Crystal & Space group & Case & Method & Seebeck coefficient at 600 K and a carrier concentration of 1e+18 cm⁻³ [μV/K] & Seebeck coefficient at 600 K and a carrier concentration of 1e+19 cm⁻³ [μV/K] & Seebeck coefficient at 600 K and a carrier concentration of 1e+20 cm⁻³ [μV/K] & Seebeck coefficient at 600 K and a carrier concentration of 1e+21 cm⁻³ [μV/K] \\
\hline
PdBaO$_{3}$ & P6$_{3}$mc & holes in the valence band & r2SCAN+SOC & 817 & 618 & 420 & 220 \\
Ba$_{4}$SeS$_{3}$ & Cmmm & holes in the valence band & r2SCAN+SOC & 714 & 516 & 325 & 162 \\